Calculated properties

K2Na2TiTe4 (space group C222), -2% biaxial strain in the (100) plane
functional: PBEsol
lowest optical phonon frequency at Γ (imaginary shown as negative): -28.25 1/cm

In4P2AsSb (space group P3m1), at 4 GPa
functional: vdW-DF2
V/N: 30 A^3/atom

CsRbLi2S2 (space group P4mm)
functional: HSE06
calculated VBM–CBM gap: 3.7 eV

GaSbO4 (space group F-43m)
functional: r2SCAN
remark: doubtful: two programs disagree under PBEsol; without LO-TO splitting
maximum zone-center phonon frequency (no LO-TO splitting): 1013 1/cm

KLi2Bi (space group R-3m)
functional: PET-OMAD-S+D3(BJ) (machine-learned potential)
E_form: -0.5 eV atom⁻¹

Mg2Cd2HgTe5 (space group R3m)
functional: DD-RSH-CAM+SOC
calculated Eg^dir: 1.327 eV

LaLuTa2O8 (space group C2)
functional: MACE-MPA-0 (machine-learned potential)
remark: without LO-TO splitting
maximum zone-center phonon frequency (no LO-TO splitting): 785 1/cm

ordered Sr0.25Ca0.75S (space group P4/mmm)
functional: DD-RSH-CAM
calculated VBM–CBM gap: 4.1 eV